First-principles data

When the reaction H2O(g) → O(surface) + H2(g) on initially bare CoSi2(111), ending in a Si-Co-Si trilayer, after adsorbing 0.9 O per nm² (1.10 nm² cell) is calculated with rev-vdW-DF2//r2SCAN+rVV10 (remark: not checked against measurements), the avg. reaction energy, zero to current coverage is -0.17 eV.
When orthorhombic Pca2₁ Hf0.5Zr0.5O2 (film constrained in plane to the (011) net of the polar phase, biaxially strained by -2%, own lowest-energy orientation, alloy modeled by one Hf16Zr16O64 SQS) is calculated with HSE06 on r2SCAN+rVV10 geometries (remark: not checked against measurements), the E_HOMO − E_HOMO(polar Pca2_1 film), anion-aligned is 0.00 eV and the conduction band minimum relative to that of the polar Pca21 film (aligned at the anions) is 0.00 eV.
We ran PBEsol on HSE06 geometries on Al-site Ga paired with an O self-interstitial (Ga_Al–O_i) in alpha-Al2O3 (charge +1, spin 1/2, about C1 symmetry, nucleus: Al with 6 O at 1.80 to 2.03 Å, 2.77 Å from the atom with the most spin) (remark: the isotropic part lacks core polarization) and found that its ²⁷Al isotropic hyperfine coupling constant is 1.73 MHz and its ²⁷Al anisotropic hyperfine constant b (A∥ = a + 2b) is 1.16 MHz.
We ran RPBE//rev-vdW-DF2 on the reaction N2H4* → NH2NH* + H* on Rh(111) precovered with 1.3 (Cp) per nm² (1.57 nm² cell) (remark: any barrier to entering the layer is left out) and found that its transition-state energy referenced to the vapor-phase reactant is 0.46 eV.